First-principles data

GeAs2O7 in P21, (001) surface | band alignment in G0W0 (on r2SCAN's bands) | ionization energy (G0W0): 12.00 eV | depth of the G0W0 conduction band minimum below the vacuum level at the most stable surface: 6.06 eV
CsNaSe₂ in Pmc2₁, orthorhombic, (010) facet | band alignment in G0W0 (on r2SCAN's bands) | ionization energy (G0W0): 3.90 eV | depth of the G0W0 conduction band minimum below the vacuum level at the most stable surface: 0.98 eV
RbK₂NaMg₆Sn₂O₁₂ in C2/m, monoclinic, (001) facet | G₀W₀@r2SCAN, with the vacuum from r2SCAN | ionization energy (G0W0): 2.79 eV | electron affinity χ at the G_0W_0 level: -3.28 eV
RbBa₂PBr₂ in P6₃/mmc, hexagonal, (101̄0) facet | G₀W₀@r2SCAN, with the vacuum from r2SCAN | ionization energy (G0W0): 3.27 eV | electron affinity χ at the G_0W_0 level: 0.64 eV
Ra₂PO₂N₂H in Pnma, orthorhombic, (001) facet | band alignment in G0W0 (on r2SCAN's bands) | ionization energy (G0W0): 4.02 eV | electron affinity χ at the G_0W_0 level: -1.07 eV
rock-salt PbSe, (100) facet | band alignment in G0W0 (on r2SCAN's bands) | ionization energy (G0W0): 4.95 eV | electron affinity χ at the G_0W_0 level: 4.11 eV | E_CBM − E(H⁺/H₂) at pH 7 (G0W0, vacuum energy scale): -0.08 eV | OER overpotential χ(O₂) supplied by the G₀W₀ valence band edge at pH 7: -0.31 eV | lower of the G0W0 driving forces for HER and OER on the most stable facet at pH 7: -0.31 eV; vs experimental value: PbSe (Fm-3m): electron affinity 4.2 eV
BaSrTe2 in R-3m, (10-14) surface | band alignment in G0W0 (on r2SCAN's bands) | ionization energy (G0W0): 5.65 eV | depth of the G0W0 conduction band minimum below the vacuum level at the most stable surface: 2.56 eV
zinc-blende BePo, (110) facet | band alignment in G0W0 (on r2SCAN's bands) | ionization energy (G0W0): 5.70 eV